Computed values

FeSnOS [P4/nmm]
functional: HSE06
computed band gap: 0.72 eV

Ca4Ag3 [R-3m]
functional: r2SCAN
states at the Fermi level per eV per atom of its element (Ca 3d): 0.97
states at the Fermi level per eV per atom of its element (Ag 4d): 0.027

Sc4NiRu2In [R-3m]
functional: r2SCAN
mean interband ε2 from 800 to 2500 nm: 41

Sr(BF4)2 [C2/m]
functional: r2SCAN
hole mass (along b): 4.7 m_e
hole mass (at 19° from [10−1]): 15 m_e
hole mass (at 8° from [101]): 37 m_e

LuCoGe [Pnma]
functional: r2SCAN
net moment: 0.00 μB per atom

Ag6ZnGa8 [R-3]
functional: r2SCAN
states at the Fermi level: 0.26 per eV per atom

Pb2(BO3)F [P63/m]
functional: r2SCAN
energy of formation: -2.06 eV per atom

SrIn3Bi3 [P21/m]
functional: r2SCAN+rVV10
computed band gap: 0.00 eV

Cs2Cu2Sb2Se5 [P-1]
functional: r2SCAN+rVV10
bulk over shear modulus: 2.11
longitudinal sound speed: 2.67 km/s
transverse sound speed: 1.44 km/s
mean sound speed: 1.61 km/s
Debye temperature: 154 K
minimum lattice thermal conductivity: 0.32 W/(m K)

Sc2ZnAl9 [P4/mmm]
functional: r2SCAN
plasma frequency: 5.31 eV
rms Fermi velocity: 6.44 ×10⁵ m/s
resistivity times mean free path: 13.0 ×10⁻¹⁶ Ω m²
lowest plasma frequency: 4.02 eV
highest plasma frequency: 5.85 eV
resistivity times mean free path along best axis: 10.9 ×10⁻¹⁶ Ω m²

RbScGa2Cl6 [R3]
functional: r2SCAN+SOC
valence spin splitting: 0.00 meV
conduction spin splitting: 0.00 meV

BaPd2InSb [P4/nmm]
functional: r2SCAN+rVV10
colour CIELAB (L*): 80
colour CIELAB (a*): 0.00
colour CIELAB (b*): 15
colour CIELAB (C*): 15

Ag7In2Ga2 [C2/m]
functional: r2SCAN
colour CIELAB (L*): 88
colour CIELAB (a*): 3
colour CIELAB (b*): 3
colour CIELAB (C*): 4

InTaVO6 [C2/c]
functional: r2SCAN+U
elastic constant (C46): 4.2 GPa

Na2UO4 [Pccn]
functional: r2SCAN shifted to the HSE06 gap+SOC
refractive index at 589 nm (along a): 1.91
refractive index at 589 nm (along b): 1.89
refractive index at 589 nm (along c): 1.90

NaSi2BO6 [C2/c]
functional: r2SCAN
energy of formation: -2.80 eV per atom

Zr2NbFe5B2 [P4/mbm]
functional: r2SCAN
states at the Fermi level: 0.36 per eV per atom

Li2Mg3MnO6 [C2/m]
functional: r2SCAN+U shifted to the HSE06 gap
refractive index at 589 nm (along b): 2.02
refractive index at 589 nm (perpendicular to the bc plane): 2.04
refractive index at 589 nm (along c): 2.10

K2MoF6 [P-3m1]
functional: r2SCAN+U
mean spins with what they induce (Mo): 2 μB

Cu2InGaS4 [I-42m]
functional: r2SCAN
field gradient Vzz (Cu): -0.95 ×10²¹ V/m²
field gradient's asymmetry (Cu): 0.00
quadrupole coupling size (Cu): 5.05 MHz
highest NQR line (Cu): 2.52 MHz
field gradient Vzz (In): 3.46 ×10²¹ V/m²
field gradient's asymmetry (In): 0.00

V6RuRh [Cmmm]
functional: r2SCAN
interband ε2 (0.5 eV): 78
interband ε2 (0.75 eV): 80
interband ε2 (1 eV): 64
interband ε2 (1.25 eV): 56
interband ε2 (1.5 eV): 49
interband ε2 (2 eV): 30

ScCrF6 [Fm-3m]
functional: r2SCAN+U
bulk over shear modulus: 2.15
longitudinal sound speed: 7.80 km/s
transverse sound speed: 4.18 km/s
mean sound speed: 4.66 km/s
Debye temperature: 563 K
minimum lattice thermal conductivity: 1.5 W/(m K)

YPt4CuGa2 [R-3m]
functional: r2SCAN
states at the Fermi level per eV per atom of its element (Y 4d): 0.47
states at the Fermi level per eV per atom of its element (Pt 5d): 0.21
states at the Fermi level per eV per atom of its element (Cu 3d): 0.15
states at the Fermi level per eV per atom of its element (Ga 4s): 0.044
states at the Fermi level per eV per atom of its element (Ga 4p): 0.32

Ba2SrGa2Al3 [P63/mmc]
functional: r2SCAN
interband ε2 (3 eV): 15
interband ε2 (5 eV): 4.7